Simulation summary

Compound  Space group  System  Method  Result
K₃TaSeTe₃  R3m, no. 160  Sb substitutional on Te (SbTe), on 1 of 12 sublattice sites  r2SCAN+D3(BJ)  net spin moment of the cell 1 μB; largest spin moment on one atom 0.314 μB
beta-dichromium nitride (10-10) surface  -  8.2 Å thick layer  r²SCAN  density of states within about 0.2 eV of the Fermi level 0.756 states/eV per atom
Sn₄CdHg₃S₈  P-3m1, no. 164  -  r²SCAN  volume 26.4 Å³/atom
Ti₂Si₃Nb₂C₇  Cm, no. 8  W substitutional on Nb (WNb) (site 2 of 2), on 1 of 6 sublattice sites  r²SCAN  substitution energy 0.96 eV
Cd₂STe (100) surface  Pmn2₁, no. 31  6.5 Å thick layer  HSE06  ionization energy 6.08 eV
Al₂B₃N₅  I-4m2, no. 119  -  LDA  theoretical widest gap near the Fermi level 2.441 eV; theoretical gap between filled and empty levels 2.441 eV
CrIr₂Pd (11-20) surface  R-3m, no. 166  8.0 Å thick layer  r²SCAN  surface energy 2.64 J/m2
BaY₂Ag₃  -  (110) film, thickness: approx. 8 Å, indexing: ordered cell, substitution: Sr for outermost Ba  PBEsol  mean distance to the nearest neighbour 3.028 Å; height between the outermost atoms 5.676 Å; distance from a replaced site to the nearest atom of the rest of the film 3.473 Å